DFT results

Crystal & System & Theory & Remark & Result \\
\hline
elementary step HCOOH* → HCO* + OH* on Mo(110) at an Cl precoverage of 5.3 nm⁻² & surface cell area 1.12 nm² & RPBE//rev-vdW-DF2 & the layer rearranges into a higher form than its reference, and a lower one may exist; any barrier to entering the layer is left out & energy of the transition state relative to the gas-phase reactant 0.39 eV \\
reaction HCl* → Cl* + H* on Si-terminated tetragonal MoSi2(112) precovered with 8.1 Cl per nm² & surface cell area 1.24 nm² & optB88-vdW//rev-vdW-DF2 & the same calculation in rev-vdW-DF2 missed its lab check on clean surfaces' barriers; the layer has a lower arrangement that the search missed; the surface itself rearranges; counts from the reactant's rearranged layer; the top may be too high, as its layer is in a higher form than the reactant's; may include a further rebuilding of the surface & energy of the transition state relative to the gas-phase reactant 0.78 eV; energy of the transition state less that on the clean surface, both relative to the gas 0.83 eV \\